DFT results

vdW-DF-cx run on Ni5Pd(001) slab (space group P2/m, monoclinic), 6.1 Å film finished: electron work function = 5.04 eV
LDA run on MoZrN2(11-20) slab (space group P-6m2, hexagonal), 7.5 Å film finished: electron work function = 3.64 eV